Computed values

r²SCAN on r²SCAN+rVV10 geometries predicts that a surface Ni atom (bonded to 6 Al and 3 Ni, and to N of the adsorbate; 0.2 Å below the adsorbate-free surface's top heavy atom; one of 2 alike) beside reacted NF3 (split into N (on Al and Ni) and 3 × F (on Al)) on bare, unpassivated (110) NiAl (coverage 1.08 × 10¹⁴ cm⁻²) (remark: other products may be lower) has a ground-state Bader charge of Ni of -1.03 e and a net Bader charge of the core-ionized nickel atom, core-hole charge included of -0.51 e.

r²SCAN on r²SCAN+rVV10 geometries predicts that a surface Ni atom (bonded to 4 Si, and to Mg of the adsorbate; level with the adsorbate-free surface's top heavy atom) beside intact adsorbed MgCp2 on bare NiSi(010), in the setting Pnma, whose b is the shortest axis (coverage 0.89 per nm²) (remark: the thin slab distorts; the surface is metastable, as it has a lower form; partly dissociated, with a bond stretched by over 18%; at best metastable, as a reacted form is lower) has a ground-state Bader charge of Ni of -0.66 e and a net Bader charge of the core-ionized nickel atom, core-hole charge included of -0.22 e.

r²SCAN+rVV10 gives one Ni atom on substrate-free graphene with a complex of one C vacancy and 3 N substitutionals on its rim sites (in its adsorbed configuration) a net atomic charge of Ni from Bader analysis of 1.02 e, a μ_Ni (Hirshfeld) of 1.52 μB, a total spin moment M_tot of 1.99 μB and a shortest Ni–N distance d_min of 1.82 angstrom.